Calculated properties

- Li₃TaO₄ in I4̄3m: DFT-r2SCAN lattice constant a 8.404 Å
- LaYO₄ in Cm: DFT-r2SCAN mean electron effective mass 1.28 m_e
- AgSn2 in I4/mmm, neutral Sn vacancy, 27-atom cell: DFT-r2SCAN mean outward shift of the defect site's first shell of neighbours -0.060 Å, largest shift of a host atom 0.124 Å
- InAl₂P₂Sb in Imm2: DFT-PBEsol theoretical smallest direct gap 0.570 eV
- Ca₂IrInN in P4/mmm, Pt replacing Ir (PtIr), 1 in 6: MACE-MPA-0 (machine-learned potential) substitution energy -0.25 eV
- Ti₂Cr₂GaS₈ in Imm2: DFT-HSE06 density of states within about 0.4 eV of the Fermi level 0.022 states/eV per atom, spin polarisation near the Fermi level 92.21 %, largest spin moment on one atom 2.913 μB
- Ta₂Co₂AlSb in I4̄2d: optPBE-vdW hole mass (harmonic mean over directions) 0.586 m_e
- Mg₂Cd₂S₃Te in Cmmm, neutral Te monovacancy (VTe), 32-atom cell: mBEEF density of states within about 0.4 eV of the Fermi level 0.066 states/eV per atom